ordered Si0.5Ge0.5O2 (C222_1) / revPBE+D3(BJ) (remark: doubtful: it includes the strain energy of another functional's geometry) / ΔH_f: -2.12 eV per atom
Y3ScB8 (P6/mmm) / DFT-LDA (remark: doubtful: it includes the strain energy of another functional's geometry) / ΔH_f: -0.67 eV per atom
ordered Sn0.375Si0.625 (P-43m) / PET-MAD-S 1.6 (machine-learned potential) / ΔH_f: 0.15 eV per atom
PbSi2N4 (R3m) / DFT (PBEsol) (remark: doubtful) / ΔH_f: -0.24 eV per atom
SnPt2S2Te4, sheet / LAK / ΔH_f: -0.32 eV per atom
MgCuIn4S8 (F-43m) / DFT (PBE) (remark: doubtful: it includes the strain energy of another functional's geometry) / ΔH_f: -0.61 eV per atom
PtAuSn8 (C222) / PET-MAD-S 1.6 (machine-learned potential) / ΔH_f: -0.10 eV per atom
Lu3AlO6 (R-3) / DFT (PBE) (remark: doubtful: it includes the strain energy of another functional's geometry) / ΔH_f: -3.39 eV per atom
YScTaNbO8 (P2) / SevenNet-0+D3(BJ) (machine-learned potential) / ΔH_f: -3.21 eV per atom
ordered Cs2Sn0.5Ge0.5I6 (R-3m) / r²SCAN+D3(BJ)-ATM / ΔH_f: -1.25 eV per atom
Pt3Rh5 (I4/mmm) / r2SCAN meta-GGA / ΔH_f: -0.02 eV per atom
NbWCr2N2 (P4/nmm) / MACE-MPA-0 (machine-learned potential) / ΔH_f: -0.51 eV per atom